Calculated properties

W₃NbS₇Se (space group P3m1, #156) by GFN1-xTB (tight binding) => mean atomic volume 17.1 Å^3/atom
Al₂Cd₃Ge₃C₂ (space group P6̄m2, #187), at 3 GPa by PET-OMat-S (machine-learned potential) => mean atomic volume 18.7 Å^3/atom
Pt₂Cu₃La (space group P6/mmm, #191) by r2SCAN meta-GGA => mean atomic volume 16.9 Å^3/atom
Mn₂Cd₃O₅ (space group P1̄, #2) by PBE+U => mean atomic volume 12.8 Å^3/atom
Ta₆CN₅ (space group P2/m, #10) by PET-OMAD-S (machine-learned potential) => mean atomic volume 10.6 Å^3/atom
ordered Sn₀.₂₅Ge₀.₇₅Te₀.₂₅Se₀.₇₅ (space group Pm, #6), +0.8% biaxial strain in the (001) plane by rVV10 => mean atomic volume 27.6 Å^3/atom
Ni₂Fe₂Mn (space group I4mm, #107), +2% uniaxial strain along [001] by SevenNet-l3i5 (machine-learned potential) => mean atomic volume 10.7 Å^3/atom
IrPt2PdSi4 (space group Pm), -1.5% uniaxial strain along [010] by GGA-PBEsol => mean atomic volume 14.5 Å^3/atom